Simulation summary

When the reaction Hf(NEtMe)4 → Hf(NEtMe)3* + NEtMe* (dissociative adsorption) on bare m-HfO₂(1̄11) (1.31 nm² cell) is calculated with HSE06-D3(BJ)//r2SCAN+rVV10 (remark: r2SCAN+rVV10 missed its lab check on barriers; a higher saddle may lie on the way; a lower path may exist; a more strongly bound state lies off this path; crowded by its periodic images; the saddle covers only a later part of the step), the barrier height referenced to the adsorbed state is 0.72 eV and the overall energy barrier (largest rise from any state to a later one) is 0.72 eV. We ran r2SCAN+rVV10 on the reaction [C6H17N2Si]* + Mo(PhEt)2 → [C6H17N2Si]Mo(PhEt)* + PhEt (Mo(PhEt)2 = bis(ethylbenzene)molybdenum) at a full inhibitor layer of bis(dimethylamino)dimethylsilane (bound by SiMe2(NMe2)2 → SiC6H17N2* + ½ H2; 2.0 per nm²) on Mo (110), bare (1.54 nm² cell) (remark: not checked against measurements; an unconfirmed saddle) and found that its surface reaction barrier starting from the adsorbed state is 2.54 eV. When the reaction Hf(NMe2)4 → Hf(NMe2)3* + NMe2* (Hf(NMe2)4 = tetrakis(dimethylamido)hafnium) on a-TiO₂ with an OH site density of 4.1 sites/nm² (1.46 nm² cell) is calculated with r2SCAN+rVV10 (remark: this method missed its lab check on barriers; one patch of a glass that a learned potential made), the surface reaction barrier starting from the adsorbed state is 1.07 eV and the TS energy relative to separated reactants is -1.44 eV. We ran r2SCAN+rVV10 on the etch step (*N)SiF3 + CHF3(g) → *N(CHF2) + SiF4(g) (CHF3 breaking the last Si-N back bond; once the site has reacted with 2 HF) on β-phase Si₃N₄(0001) with surface densities of 6.0 nm⁻² for fluorine and 6.0 nm⁻² for NH (1.50 nm² cell) (remark: this method missed its lab check on barriers; a lower path may exist) and found that its E(TS) − E(adsorbed state) is 3.23 eV, its TS energy relative to separated reactants is 2.84 eV, its reverse barrier height referenced to the adsorbed products is 3.60 eV and its overall energy barrier, desorption included (largest energy rise from any state to any later state) is 3.23 eV. We ran RPBE//r2SCAN+rVV10 on the reaction O-H* + BMe3 → O-BMe2* + CH4 (first ligand exchange) on OH-terminated α-cristobalite SiO₂(101) with 4.9 OH nm⁻² as single silanols (1.63 nm² cell) (remark: r2SCAN+rVV10 missed its lab check on barriers) and found that its E_act (adsorbed reactants → TS) is 1.07 eV, its ETS relative to the separated reactants is 1.30 eV, its reverse activation barrier Ea,r with respect to the adsorbed products is 2.33 eV and its overall activation energy (maximum energy increase from any state to any later state, including desorption) is 1.30 eV. We ran RPBE//r2SCAN+rVV10 on the reaction SiCl2(g) + Cl* → SiCl3* (insertion in a surface bond) at a surface Si atom that is rebonded to a step on stepped Si(001)-2x1:Cl surface, SB steps, rebonded edge structure (4.73 nm² cell) (remark: not checked against measurements) and found that its barrier height referenced to the adsorbed state is 0.49 eV, its transition state energy with respect to the isolated reactants is 0.87 eV, its Ea,rev is 1.66 eV and its overall energy barrier (largest rise from any state to a later one) is 0.87 eV. We ran ωB97M-V//r2SCAN+rVV10 on the reaction GaCH3(g) + NH2* → NH(GaH(CH3))* (insertion in a surface bond) at a surface Ga atom on GaN(0001) with H background coverage around the reaction site (H on three top atoms in four, a neighbouring Ga bears H, 1.05 nm² cell) (remark: not checked against measurements; a higher saddle may lie on the way; the surface rearranged as it relaxed) and found that its barrier height referenced to the adsorbed state is 2.89 eV, its transition state energy with respect to the isolated reactants is 0.04 eV and its Ea,rev is 1.94 eV. We ran rev-vdW-DF2//r2SCAN+rVV10 on the reaction MoOF4 → MoOF3* + F* at a full inhibitor layer of acetylacetone (enol) (bound by Hacac → C5H7O2* + ½ H2; 3.4 per nm²) on TiN(100) (clean surface) (1.78 nm² cell) (remark: not checked against measurements; its electronic state is in doubt; the adsorbed precursor is ionized, so this holds only at about one per cell) and found that its surface reaction barrier starting from the adsorbed state is 1.78 eV. When the reaction Ge2H6(g) → GeH3* + GeH3* (dissociative adsorption; GeH3 goes to the Ga atom and GeH3 to the Si atom) at the two atoms of one dimer (bare Si and bare Ga) on 2×1-reconstructed Si(001), otherwise H-terminated (2.36 nm² cell) is calculated with RPBE//r2SCAN+rVV10 (remark: r2SCAN+rVV10 missed its lab check on barriers), the barrier height referenced to the adsorbed state is 0.57 eV, the transition state energy with respect to the isolated reactants is 0.78 eV, the Ea,rev is 1.24 eV and the overall energy barrier (largest rise from any state to a later one) is 0.78 eV. When the reaction GaCl3 → GaCl2* + Cl* on a-Al₂O₃ with an OH site density of 7.2 sites/nm² (1.11 nm² cell) is calculated with ωB97M-V//r2SCAN+rVV10 (remark: r2SCAN+rVV10 missed its lab check on barriers; a higher saddle may lie on the way; includes a surface proton's move; one patch of a glass that a learned potential made; other bonds change too; the slab has a lower form), the surface reaction barrier starting from the adsorbed state is 0.39 eV. When the reaction pyridine → C5H4N* + H* (by C-H scission) on bare C54-TiSi2(001) (1.57 nm² cell) is calculated with rev-vdW-DF2//r2SCAN+rVV10 (remark: r2SCAN+rVV10 missed its lab check on barriers; other bonds change too; the slab has a lower form), the surface reaction barrier starting from the adsorbed state is 0.54 eV and the TS energy relative to separated reactants is -0.92 eV. We ran rev-vdW-DF2//r2SCAN+rVV10 on the reaction tBuCOOH → C5H9O2* + H* (by C-H scission; tBuCOOH = pivalic acid) on bare Cu(111) (0.88 nm² cell) (remark: r2SCAN+rVV10 missed its lab check on barriers) and found that its surface reaction barrier starting from the adsorbed state is 1.68 eV and its TS energy relative to separated reactants is 1.09 eV. We ran r2SCAN+rVV10 on the etch step (*Ge)(*GeH)GeF2 + F2(g) → (*Ge)GeF3 + *GeHF (F2 breaking the Ge-Ge chain bond; once the site has reacted with 1 HF) on Ge(110) with a monolayer of H (one on each outermost Ge atom) (1.36 nm² cell) (remark: this method missed its lab check on barriers; a lower path may exist; no saddle was found) and found that its reaction barrier relative to the initial structure of the pathway is 0.00 eV. When the ligand transfer F* + AlCl(CH3)2 → Cl* + AlF(CH3)2, which hands Cl to a top Al atom (originally bonded to 5 F) on non-crystalline AlF₃ (1.39 nm² cell) is calculated with r2SCAN+rVV10 (remark: this method missed its lab check on barriers; a higher saddle may lie on the way; a lower path may exist; one site of one small amorphous model; the barrier may be largely the molecule's release from another site), the E(TS) − E(adsorbed state) is 0.99 eV, the TS energy relative to separated reactants is -1.12 eV, the reverse barrier height referenced to the adsorbed products is 0.11 eV and the overall energy barrier, desorption included (largest energy rise from any state to any later state) is 2.22 eV. We ran rev-vdW-DF2//r2SCAN+rVV10 on the reaction Si2H6(g) → Si2H5* + H* (dissociative adsorption) at two bonded surface atoms (bare Ge and bare Ge) on otherwise hydrogen-terminated Si(110) surface (1.25 nm² cell) (remark: r2SCAN+rVV10 missed its lab check on barriers) and found that its barrier height referenced to the adsorbed state is 0.72 eV, its transition state energy with respect to the isolated reactants is 0.33 eV, its Ea,rev is 1.83 eV and its overall energy barrier (largest rise from any state to a later one) is 0.72 eV. When the reaction Si-N + NH3 → Si-NH2 + H-N of one molecule with one Si-N bond in SiN:H (amorphous, H content 20 at.%, model Si₄₄N₆₂H₂₆) (at the bond with the lowest transition state found) is calculated with r2SCAN on r2SCAN+rVV10 geometries (remark: barely checked against measurements; the glass is a bond-switching model; probably about 0.2 eV too low, to judge by coupled cluster on molecules), the activation energy Ea from the lowest-energy pre-reaction state at the bond is 0.65 eV. We ran ωB97M-V//r2SCAN+rVV10 on the reaction C3H9OSi* + H2 → C3H10OSi + H* at a full inhibitor layer of (dimethylamino)trimethylsilane (bound by SiMe3(NMe2) + H* → SiC3H9* + C2H7N; 3.9 per nm²) on a-Ta₂O₅ with an OH site density of 4.7 sites/nm² (1.27 nm² cell) (remark: r2SCAN+rVV10 missed its lab check on layers' densities and losses; one patch of a glass that a learned potential made; the slab has a lower form) and found that its surface reaction barrier starting from the adsorbed state is 1.79 eV, its TS energy relative to separated reactants is 1.71 eV, its ΔEr for forming the adsorbed products from the non-interacting reactants is 1.59 eV, its overall energy change of reaction from isolated reactants to isolated products is 2.29 eV, its overall energy change from isolated reactants to isolated products (with annealing of the surface) is 1.84 eV and its reaction energy for desorption of the gaseous product is 0.70 eV.